Computed values

formula	space group	system	method	remark	result
trigonal lanthanum(III) oxide	No. 164	A-type structure, uniaxial tension along [21̄1̄0], all other stress components relaxed	DFT-PBEsol	past the first instability in r2SCAN	true stress σ at a tensile strain of 22.5% 15.6 GPa; true stress σ at a tensile strain of 23.8% 16.0 GPa; true stress σ at a tensile strain of 25% 16.1 GPa; true stress σ at a tensile strain of 26.2% 16.0 GPa; true stress σ at a tensile strain of 27.5% 15.4 GPa
rhombohedral germanium monotelluride	No. 160	polar rhombohedral, pulled along [101̄1̄], all other stress components relaxed to zero	RPBE	-	true stress σ at a tensile strain of 1% 0.22 GPa; true stress σ at a tensile strain of 2.5% 0.52 GPa; true stress σ at a tensile strain of 5% 0.76 GPa; true stress σ at a tensile strain of 6.2% 0.83 GPa; true stress σ at a tensile strain of 7.5% 0.87 GPa; true stress σ at a tensile strain of 8.8% 0.85 GPa
Pd	Fm-3m	in tension along [111], other stresses relaxed	DFT (r2SCAN)	a lower, probably false magnetic state was set aside	true stress σ at a tensile strain of 1% 1.59 GPa; true stress σ at a tensile strain of 2.5% 3.92 GPa; true stress σ at a tensile strain of 5% 7.70 GPa; true stress σ at a tensile strain of 7.5% 11.2 GPa
cubic platinum dialuminide	No. 225	fluorite type, uniaxial deformation normal to (100), transverse strains held at zero	DFT-PBEsol	past the first instability in r2SCAN	true stress σ at a tensile strain of 45% 31.4 GPa; true stress σ at a tensile strain of 48% 31.4 GPa; true stress σ at a tensile strain of 51% 31.2 GPa; true stress σ at a tensile strain of 54% 30.8 GPa; true stress σ at a tensile strain of 57% 30.4 GPa